{"compound": "CuPO₄", "space_group": "Cc, no. 9", "method": "r²SCAN+rVV10 shifted to the HSE06 gap", "calculated onset above band gap [eV]": 0.35, "onset of direct absorption at 10 per μm [eV]": 2.61, "direct absorption at 589 nm [per μm]": 0.00, "efficiency of an ideal solar cell 0.5 μm thick by direct absorption [%]": 10.5}